First-principles data

B1 YN, +0.8% (110) biaxial strain
functional: LDA
remark: without LO-TO splitting
highest-frequency Γ mode without LO–TO splitting: 202 cm⁻¹

C6N6O3 (P21/c), at 6 GPa
functional: rVV10
remark: without LO-TO splitting
highest-frequency Γ mode without LO–TO splitting: 2273 cm⁻¹

Re2SiGe (P21, no. 4)
functional: PBEsol
remark: without LO-TO splitting
highest-frequency Γ mode without LO–TO splitting: 433 cm⁻¹

Zn2SiO4-II, under uniaxial strain of -3% in the [001] direction
functional: PBEsol
remark: without LO-TO splitting
highest-frequency Γ mode without LO–TO splitting: 920 cm⁻¹

Mn2IrO4 (P2/m, no. 10)
functional: PBEsol
remark: without LO-TO splitting
highest-frequency Γ mode without LO–TO splitting: 519 cm⁻¹

Ti2NbCoSi4 (Pmmm)
functional: MACE-MPA-0 (machine-learned potential)
remark: doubtful: it relaxed to a cell whose proportions differ from the given one's by over 8%; without LO-TO splitting
highest-frequency Γ mode without LO–TO splitting: 416 cm⁻¹

NbTaW4CN5 (Pm)
functional: MACE-MPA-0 (machine-learned potential)
remark: without LO-TO splitting
highest-frequency Γ mode without LO–TO splitting: 549 cm⁻¹

Mo4Al (I4/m)
functional: PBEsol
remark: without LO-TO splitting
highest-frequency Γ mode without LO–TO splitting: 324 cm⁻¹